rev-vdW-DF2 on r²SCAN+rVV10 geometries run on single Ag adatom on freestanding single-layer h-BN with an B-centred tetravacancy (central B and its three neighbours removed) (remark: the same calculation in r2SCAN+rVV10 missed its lab check) finished: E_ads at the most favorable site, referenced to the isolated atom, positive for binding = 0.57 eV, saddle-point energy for permeation relative to the free atom = -0.58 eV, energy of the lowest-energy site referenced to the adatom on the pristine sheet = -0.39 eV, energy at the through-sheet saddle point with respect to an adatom on the defect-free sheet = -0.40 eV
r²SCAN+rVV10 run on isolated In atom on substrate-free 1T-HfS2 single layer with a cross-layer S vacancy pair on nearest-neighbour top and bottom sites (remark: this method missed its lab check) finished: E_ads at the most favorable site, referenced to the isolated atom, positive for binding = 2.41 eV, saddle-point energy for permeation relative to the free atom = -0.87 eV, most favourable site energy per In atom relative to bulk In = 0.24 eV, energy at the through-sheet saddle point with respect to bulk indium = 1.78 eV, energy of the lowest-energy site referenced to the adatom on the pristine sheet = -0.18 eV, energy at the through-sheet saddle point with respect to an adatom on the defect-free sheet = 1.37 eV
RPBE on r²SCAN+rVV10 geometries run on single Cu adatom on free-standing monolayer h-BN containing a B monovacancy with its 3 edge atoms substituted by O (remark: the same calculation in r2SCAN+rVV10 missed its lab check) finished: E_ads at the most favorable site, referenced to the isolated atom, positive for binding = -0.28 eV, saddle-point energy for permeation relative to the free atom = 2.79 eV, energy of the lowest-energy site referenced to the adatom on the pristine sheet = 0.17 eV, energy at the through-sheet saddle point with respect to an adatom on the defect-free sheet = 2.68 eV
RPBE on rescaled r²SCAN geometries run on cubic Cu [No. 225], substitutional Al-Cl pair (both on Cu sites), 108 atoms in the defect-free supercell (remark: the same calculation in r2SCAN missed its lab check on indium's pairs in Cu and Ag) finished: binding energy (most stable structure identified, positive for attraction and negative for repulsion) = 0.024 eV
RPBE on r²SCAN+rVV10 geometries run on one Cr atom on free-standing graphene with a four-atom hole (one C and its three neighbours) (remark: the same calculation in r2SCAN+rVV10 missed its lab check) finished: E_ads at the most favorable site, referenced to the isolated atom, positive for binding = 2.15 eV, energy of the lowest-energy site referenced to the adatom on the pristine sheet = -2.19 eV
HSE06+rVV10 on r²SCAN+rVV10 geometries run on isolated aluminum atom on a free-standing hexagonal BN monolayer with a single nitrogen vacancy (remark: the same calculation in r2SCAN+rVV10 missed its lab check) finished: E_ads at the most favorable site, referenced to the isolated atom, positive for binding = 2.39 eV, saddle-point energy for permeation relative to the free atom = 0.25 eV, energy of the lowest-energy site referenced to the adatom on the pristine sheet = -2.06 eV, energy at the through-sheet saddle point with respect to an adatom on the defect-free sheet = 0.57 eV
HSE06+rVV10 on r²SCAN+rVV10 geometries run on Na adatom on free-standing 1H-MoTe2 monolayer with a Mo monovacancy (remark: the same calculation in r2SCAN+rVV10 missed its lab check) finished: E_ads at the most favorable site, referenced to the isolated atom, positive for binding = 2.04 eV, saddle-point energy for permeation relative to the free atom = -0.70 eV, energy of the lowest-energy site referenced to the adatom on the pristine sheet = -0.87 eV, energy at the through-sheet saddle point with respect to an adatom on the defect-free sheet = 0.47 eV
rev-vdW-DF2 on r²SCAN+rVV10 geometries run on Ga adatom on a free-standing 1T-HfSe2 monolayer containing a single top-layer Se vacancy (remark: the same calculation in r2SCAN+rVV10 missed its lab check) finished: E_ads at the most favorable site, referenced to the isolated atom, positive for binding = 2.14 eV, saddle-point energy for permeation relative to the free atom = 0.00 eV, energy of the lowest-energy site referenced to the adatom on the pristine sheet = 0.11 eV, energy at the through-sheet saddle point with respect to an adatom on the defect-free sheet = 2.24 eV
RPBE on r²SCAN+rVV10 geometries run on lone copper atom on a free-standing one-layer 1H-MoTe2 membrane with one missing Te atom in the top face (remark: the same calculation in r2SCAN+rVV10 missed its lab check) finished: E_ads at the most favorable site, referenced to the isolated atom, positive for binding = 2.68 eV, energy of the lowest-energy site referenced to the adatom on the pristine sheet = -1.92 eV
rev-vdW-DF2 on r²SCAN+rVV10 geometries run on single Nb atom on S-deficient freestanding monolayer GaS, one S atom removed from the top surface (remark: the same calculation in r2SCAN+rVV10 missed its lab check; the atom pulls one of the sheet's from its place) finished: E_ads at the most favorable site, referenced to the isolated atom, positive for binding = 5.73 eV, saddle-point energy for permeation relative to the free atom = -3.08 eV, energy of the lowest-energy site referenced to the adatom on the pristine sheet = -4.03 eV, energy at the through-sheet saddle point with respect to an adatom on the defect-free sheet = -1.39 eV
r²SCAN+rVV10 run on one Rh atom on a free-standing trigonal-prismatic (1H) WS2 monolayer lacking one S atom in the upper face and the S atom directly beneath it (remark: this method missed its lab check) finished: E_ads at the most favorable site, referenced to the isolated atom, positive for binding = 4.58 eV, saddle-point energy for permeation relative to the free atom = -1.34 eV, most favourable site energy per Rh atom relative to bulk Rh = 1.20 eV, energy at the through-sheet saddle point with respect to bulk rhodium = 4.45 eV, energy of the lowest-energy site referenced to the adatom on the pristine sheet = -1.91 eV, energy at the through-sheet saddle point with respect to an adatom on the defect-free sheet = 1.33 eV
rev-vdW-DF2 on r²SCAN+rVV10 geometries run on one Mn atom on free-standing monolayer 1T-PtSe2 with one Pt vacancy (remark: the same calculation in r2SCAN+rVV10 missed its lab check; may not be converged; the atom pulls one of the sheet's from its place; a much deeper state that heals the lattice may be missing) finished: E_ads at the most favorable site, referenced to the isolated atom, positive for binding = 7.01 eV, energy of the lowest-energy site referenced to the adatom on the pristine sheet = -5.09 eV
RPBE on r²SCAN+rVV10 geometries run on one Na atom on free-standing monolayer 1T-SnS2 with one S vacancy in the upper face (remark: the same calculation in r2SCAN+rVV10 missed its lab check) finished: E_ads at the most favorable site, referenced to the isolated atom, positive for binding = 2.29 eV, saddle-point energy for permeation relative to the free atom = -0.72 eV, energy of the lowest-energy site referenced to the adatom on the pristine sheet = -0.32 eV, energy at the through-sheet saddle point with respect to an adatom on the defect-free sheet = 1.26 eV
PBEsol on rescaled r²SCAN geometries run on cubic Al [No. 225], complex of two manganese atoms replacing two aluminum atoms, separated by 4.87 Å in a supercell with 108 lattice sites, nominal site-to-site distance 4.88 Å, 2 host atoms adjacent to both, local moments oppositely aligned (remark: the same calculation in r2SCAN missed its lab check on indium's pairs in Cu and Ag; takes r2SCAN's k-mesh correction, which is too large for this functional; may not be converged with the k-mesh) finished: binding energy of the complex (positive if association is favoured) = 0.081 eV
RPBE on rescaled r²SCAN geometries run on Mo [Im-3m], F-O pair (F off-centre on a vacant Mo site and interstitial O), 108-site supercell, 2.23 Å apart, sharing no host neighbours, F beside 3 Mo, O beside 5 Mo (remark: not checked against measurements; may include binding to the vacancy beside F; the interaction reaches far, so further shells and periodic images may matter) finished: binding energy of the complex (positive if association is favoured) = 1.994 eV
rev-vdW-DF2 on r²SCAN+rVV10 geometries run on single V atom on unsupported 1H-phase MoS2 monolayer with one substitutional O at an upper-face S site (remark: the same calculation in r2SCAN+rVV10 missed its lab check) finished: E_ads at the most favorable site, referenced to the isolated atom, positive for binding = 2.91 eV, saddle-point energy for permeation relative to the free atom = -0.75 eV, energy of the lowest-energy site referenced to the adatom on the pristine sheet = -0.26 eV, energy at the through-sheet saddle point with respect to an adatom on the defect-free sheet = 1.91 eV
r²SCAN+rVV10 run on one Ag atom on free-standing monolayer 1H-MoS2 with two S vacancies, one in each face and as close as they can be, at 2% biaxial tension (remark: this method missed its lab check) finished: E_ads at the most favorable site, referenced to the isolated atom, positive for binding = 2.76 eV, saddle-point energy for permeation relative to the free atom = 0.12 eV, most favourable site energy per Ag atom relative to bulk Ag = 0.41 eV, energy at the through-sheet saddle point with respect to bulk silver = 3.29 eV, energy of the lowest-energy site referenced to the adatom on the pristine sheet = -1.90 eV, energy at the through-sheet saddle point with respect to an adatom on the defect-free sheet = 0.98 eV
HSE06+rVV10 on r²SCAN+rVV10 geometries run on Ir adatom on a free-standing 1T-HfS2 monolayer containing a single top-layer S vacancy (remark: the same calculation in r2SCAN+rVV10 missed its lab check) finished: E_ads at the most favorable site, referenced to the isolated atom, positive for binding = 6.49 eV, saddle-point energy for permeation relative to the free atom = -4.77 eV, energy of the lowest-energy site referenced to the adatom on the pristine sheet = -1.71 eV, energy at the through-sheet saddle point with respect to an adatom on the defect-free sheet = 0.01 eV
rev-vdW-DF2 on r²SCAN+rVV10 geometries run on one Ni atom on free-standing graphene with a four-atom hole (one C and its three neighbours) (remark: the same calculation in r2SCAN+rVV10 missed its lab check) finished: E_ads at the most favorable site, referenced to the isolated atom, positive for binding = 4.27 eV, energy of the lowest-energy site referenced to the adatom on the pristine sheet = -2.76 eV
rev-vdW-DF2 on r²SCAN+rVV10 geometries run on Ti single atom on defective free-standing 1H-WS2 monolayer with a seven-atom vacancy (1 W + its 6 S neighbours) (remark: the same calculation in r2SCAN+rVV10 missed its lab check; includes a lasting relaxation of the sheet; the empty opening is metastable) finished: E_ads at the most favorable site, referenced to the isolated atom, positive for binding = 7.79 eV, saddle-point energy for permeation relative to the free atom = -7.65 eV, energy of the lowest-energy site referenced to the adatom on the pristine sheet = -5.62 eV, energy at the through-sheet saddle point with respect to an adatom on the defect-free sheet = -5.49 eV
HSE06+rVV10 on r²SCAN+rVV10 geometries run on one Co atom on free-standing monolayer 1T-PtS2 with two S vacancies, one in each face and as close as they can be (remark: the same calculation in r2SCAN+rVV10 missed its lab check; the empty opening is metastable; a lower state that displaces an atom of the sheet isn't counted) finished: E_ads at the most favorable site, referenced to the isolated atom, positive for binding = 3.73 eV, energy of the lowest-energy site referenced to the adatom on the pristine sheet = -2.06 eV
HSE06+rVV10 on r²SCAN+rVV10 geometries run on individual Mo atom on substrate-free graphene with an isolated C monovacancy (remark: the same calculation in r2SCAN+rVV10 missed its lab check) finished: E_ads at the most favorable site, referenced to the isolated atom, positive for binding = 7.19 eV, saddle-point energy for permeation relative to the free atom = -2.65 eV, energy of the lowest-energy site referenced to the adatom on the pristine sheet = -6.93 eV, energy at the through-sheet saddle point with respect to an adatom on the defect-free sheet = -2.38 eV
HSE06+rVV10 on r²SCAN+rVV10 geometries run on isolated Pt atom on suspended defect-free single-layer h-BN, strained 6% biaxially in tension (remark: the same calculation in r2SCAN+rVV10 missed its lab check) finished: E_ads at the most favorable site, referenced to the isolated atom, positive for binding = 2.00 eV, saddle-point energy for permeation relative to the free atom = 1.53 eV
HSE06+rVV10 on r²SCAN+rVV10 geometries run on single W adatom on suspended graphene containing a triple vacancy (remark: the same calculation in r2SCAN+rVV10 missed its lab check) finished: E_ads at the most favorable site, referenced to the isolated atom, positive for binding = 9.96 eV, energy of the lowest-energy site referenced to the adatom on the pristine sheet = -9.41 eV